the aqueous equilibrium [Ru(NH3)5(H2O)]²⁺ + NH3 ⇌ [Ru(NH3)6]²⁺ + H2O | DLPNO-CCSD(T)/CBS//B3LYP-D4 plus ωB97M-V/SMD solvation with no outer waters (remark: the same calculation in ωB97M-V/SMD missed its lab check; the method's mean absolute error on like measurements is 9.5 log units) | log10 of the complex formation constant at 25 °C 6.8
[Fe(H2O)6]³⁺(aq) + C2H3N(aq) ⇌ [Fe(C2H3N)(H2O)5]³⁺(aq) + H2O, ligand, in any protonation state: acetonitrile | PBE0-D3(BJ)/SMD//B3LYP-D4 with 12 explicit outer waters (remark: the same calculation in ωB97M-V/SMD missed its lab check; the method's mean absolute error on like measurements is 2.2 log units; a structure keeps a stray imaginary mode) | log10 of the complex formation constant at 25 °C -1.8
aqueous complex-formation reaction Cu(H2O)4⁺ + C5H8NO2⁻ = Cu(C5H8NO2)(H2O)⁰ + 3 H2O, ligand, in any protonation state: L-prolinate | ωB97M-V/C-PCM//B3LYP-D4 with no outer waters (remark: the same calculation in ωB97M-V/SMD missed its lab check) | log10 of the complex formation constant at 25 °C 12.9
ligand exchange reaction [Hg(H2O)6]²⁺ + C3H4N2 → [Hg(C3H4N2)(H2O)5]²⁺ + H2O in water, ligand, in any protonation state: pyrazole | ωB97M-V/C-PCM//B3LYP-D4 with no outer waters (remark: the same calculation in ωB97M-V/SMD missed its lab check) | log10 of the complex formation constant at 25 °C 6.6
formation of the neutral complex [Ru(C2O4)(H2O)4] from [Ru(H2O)6]²⁺ and C2O4²⁻ with release of 2 H2O in aqueous solution, ligand, in any protonation state: oxalate | r²SCAN-D4/SMD//B3LYP-D4 with 12 explicit outer waters (remark: the same calculation in ωB97M-V/SMD missed its lab check; the method's mean absolute error on like measurements is 1.9 log units; a structure keeps a stray imaginary mode) | log10 of the complex formation constant at 25 °C 9.1
[Mg(H2O)6]²⁺ + F⁻ = [MgF(H2O)5]⁺ + H2O in aqueous solution | PBE0-D3(BJ)/SMD//B3LYP-D4 with 12 explicit outer waters (remark: the same calculation in ωB97M-V/SMD missed its lab check; the method's mean absolute error on like measurements is 2.2 log units) | log10 of the complex formation constant at 25 °C 2.9
[Ru(H2O)6]³⁺(aq) + CO3²⁻(aq) ⇌ [Ru(HCO3)(OH)(H2O)4]⁺(aq) + H2O, ligand, in any protonation state: carbonate | LC-ωPBE-D3(BJ)/SMD//B3LYP-D4 with no outer waters (remark: the same calculation in ωB97M-V/SMD missed its lab check; the method's mean absolute error on like measurements is 8.8 log units) | log10 of the complex formation constant at 25 °C 33.5
aqueous equilibrium [Ag(CN)3]²⁻ + CN⁻ ⇌ [Ag(CN)4]³⁻, ligand, in any protonation state: cyanide | ωB97M-V/C-PCM//B3LYP-D4 with no outer waters (remark: the same calculation in ωB97M-V/SMD missed its lab check) | log10 of the complex formation constant at 25 °C -3.5